Task: estimate the r2SCANh result for WMo3Se8 (R3m).
Answer: calculated energy gap 1.6 eV

Q: What does PBEsol give for Y2Si2O7 (YPS) (Fd-3m)?
A: The calculated energy gap is 4.9 eV.

Q: What does DD-r2SCANH give for CHBr3 (P6_3) (external pressure of 3 GPa)?
A: The calculated minimum direct energy gap is 6.049 eV.

Q: What does PBEsol give for CuPbAsS4 (I-4) (I-4 atomic arrangement with 33% mixed pairs)?
A: The enthalpy of formation is -0.1 eV atom⁻¹.

Q: What does LC-ωPBE give for GeF4 (tetrafluorogermane) (C2/c)?
A: The calculated energy gap is 14.2 eV.

Task: estimate the HSE06 result for CdIn2Se4 (cadmium indium selenide) (P-42m) (constrained to the MgIn2Se4 lattice).
Answer: calculated energy gap 1.9 eV
Experimentally, unstrained CdIn2Se4 (α, P-42m) has a band gap of 1.55 eV (indirect, photoconductivity).

Q: What does LDA give for FeGaI6 (Cm)?
A: The net magnetization is 0.6 Bohr magnetons per atom.

Q: What does HISS give for Rb3NbSe2Te2 (Fmm2)?
A: The calculated minimum direct energy gap is 2.424 eV and the directional harmonic mean hole mass ⟨1/mh*⟩⁻¹ is 0.968 m₀.